Computed values

orthorhombic HfZrN2 [Pmmn], +2% biaxial strain in the (001) plane by PBEsol → energy relative to the unstrained cell 16.20 meV/atom, mean in-plane stress, positive in tension 10.88 GPa